r2SCAN+D3(BJ) predicts that a 2D sheet of ordered Ga0.5Al0.5Se0.5S0.5 (space group P3m1) (2 monolayers) has an electron effective mass m* of 0.55 mₑ.